Within HSE06, the point defect Mn(Hf) in ordered Hf0.5Zr0.5O2 [Pc] (an ordered alloy, in its lowest form at each charge) (remark: the supercell may bias an open shell's anisotropy; not checked against measurements) is found to have an algebraically smallest eigenvalue of P_ij, the elastic dipole tensor, in the -1 charge state with E_F at the valence-band edge (positive if the crystal expands) of -7.5 eV, a middle principal elastic dipole moment at charge -1, Fermi level at VBM (sign convention: positive expands the crystal) of -4.0 eV and a highest elastic dipole principal value for the defect with charge -1, Fermi level at the top of the valence band (expansion positive) of 4.2 eV.